First-principles data

reaction Ir(EtCp)(cod)(g) + 9/4 CH3OH(g) → Ir(s) + 15/2 C2H4(g) + 9/4 CO(g), cod: 1,5-cyclooctadiene
functional: ωB97M(2) with measured sublimation enthalpies
remark: the same calculation in ωB97M-V missed its lab check
reaction enthalpy at 298 K: 5.64 eV

reaction RhCp(CO)2(g) + 23/6 O3(g) → Rh(s) + 2/3 CpH(g) + 5/3 CO2(g) + 2 CO(g) + 23/6 O2(g) + 1/2 H2O(g)
functional: CCSD(T) with measured sublimation enthalpies
reaction enthalpy at 298 K: -13.52 eV

reaction Mo((CH3)3CN)2Cl2(g) + CH3CH(CH3)OH(g) → Mo(s) + 2 CH3C(CH2)CH3(g) + CH3C(CH3)O(g) + H2(g) + N2(g) + 2 HCl(g)
functional: ωB97M(2) with measured sublimation enthalpies
remark: the same calculation in ωB97M-V missed its lab check
reaction enthalpy at 298 K: 2.39 eV

reaction RhF6(g) + 7 AlI3(g) → RhAl(s) + 6 AlFI2(g) + 9/2 I2(g)
functional: ωB97M-V with measured sublimation enthalpies and rev-vdW-DF2's formation energy of the solid
remark: this method missed its lab check
reaction enthalpy at 298 K: -11.11 eV

reaction TaCp(CO)4(g) + 3 AlH3(N(CH3)3)(g) → Al3Ta(s) + CpH(g) + 3 N(CH3)3(g) + 4 CO(g) + 4 H2(g)
functional: ωB97M(2) with measured sublimation enthalpies and rev-vdW-DF2's formation energy of the solid
remark: the same calculation in ωB97M-V missed its lab check
reaction enthalpy at 298 K: 2.26 eV

reaction Ru(cymene)(chd)(g) → Ru(s) + cyclo[C(C(CH2)(CH3))CHCHC(CH3)CHCH](g) + C6H6(g) + 2 H2(g), chd: 1,3-cyclohexadiene, cymene: p-cymene
functional: ωB97M(2) with measured sublimation enthalpies
remark: the same calculation in ωB97M-V missed its lab check
reaction enthalpy at 298 K: 0.96 eV

reaction Pt(CH3)2(cod)(g) + SiH4(g) → PtSi(s) + 2 CH2CHCCH(g) + 4 H2(g) + 2 CH3(g), cod: 1,5-cyclooctadiene
functional: CCSD(T) with measured sublimation enthalpies and rev-vdW-DF2's formation energy of the solid
reaction enthalpy at 298 K: 6.10 eV

the reaction 3 Rh(Me-amd)(CO)2(g) + 4 SiH3N(CH3)2(g) → Rh3Si4(s) + 3 CH3NCCH2(g) + 4 CH3NCH2(g) + 3 HCN(g) + 6 CO(g) + 25/2 H2(g), Me-amd: N,N'-dimethylacetamidinate
functional: ωB97M-V with measured sublimation enthalpies and rev-vdW-DF2's formation energy of the solid
remark: this method missed its lab check
reaction enthalpy at 298 K: 9.23 eV

reaction Sc(acac)3(g) + 3 [AlH(CH3)2]2(g) → Al3Sc(s) + 3 Al(acac)(CH3)2(g) + 6 CH4(g), acac: acetylacetonate
functional: ωB97M-V with measured sublimation enthalpies and rev-vdW-DF2's formation energy of the solid
remark: this method missed its lab check
reaction enthalpy at 298 K: -3.63 eV

reaction Ni(CH2CHCH2)Cp(g) + 2 SiH3N(CH3)2(g) → NiSi2(s) + 2 CH3NCH2(g) + 4 C2H2(g) + 5 H2(g)
functional: ωB97M-V with measured sublimation enthalpies and rev-vdW-DF2's formation energy of the solid
remark: this method missed its lab check
reaction enthalpy at 298 K: 8.22 eV

reaction Pt(CH3)3Cp(g) + 2 H2(g) → Pt(s) + CpH(g) + 3 CH4(g)
functional: ωB97M-V with measured sublimation enthalpies
remark: this method missed its lab check
reaction enthalpy at 298 K: -3.78 eV

the reaction WBr5(g) + 9/2 SiH3CH3(g) → WSi2(s) + 5/2 SiBr2(g) + 27/4 H2(g) + 9/2 CH3(g)
functional: ωB97M-V with measured sublimation enthalpies and rev-vdW-DF2's formation energy of the solid
remark: this method missed its lab check
reaction enthalpy at 298 K: 7.96 eV

the reaction Ru(dmbd)(CO)3(g) + 6 Al(CH3)3(g) → RuAl6(s) + dmbd(g) + 3 CO(g) + 18 CH3(g), dmbd: 2,3-dimethylbutadiene
functional: ωB97M(2) with measured sublimation enthalpies and rev-vdW-DF2's formation energy of the solid
remark: the same calculation in ωB97M-V missed its lab check
reaction enthalpy at 298 K: 31.85 eV

reaction 3 IrCl(CO)3(g) + 13/2 SiH4(g) → Ir3Si5(s) + 3/2 SiCl2(g) + 9 CO(g) + 13 H2(g)
functional: ωB97M-V with measured sublimation enthalpies and rev-vdW-DF2's formation energy of the solid
remark: this method missed its lab check
reaction enthalpy at 298 K: -2.64 eV

the reaction Ti(C6H6)2(g) + 3 AlH3(N(CH3)3)(g) → Al3Ti(s) + C6H6(g) + 3 N(CH3)3(g) + 9/4 C2H4(g) + 3/2 CH4(g)
functional: CCSD(T) with measured sublimation enthalpies and rev-vdW-DF2's formation energy of the solid
reaction enthalpy at 298 K: -1.93 eV

the reaction 3 MoH2Cp2(g) + SiH4(g) → Mo3Si(s) + 6 CpH(g) + 2 H2(g)
functional: CCSD(T) with measured sublimation enthalpies and rev-vdW-DF2's formation energy of the solid
reaction enthalpy at 298 K: -1.69 eV